DFT results

DFT (r2SCAN) predicts that BaMn3Se4 [Pnma, orthorhombic] has a theoretical minimum vertical gap between the valence and conduction bands of 2.14 eV.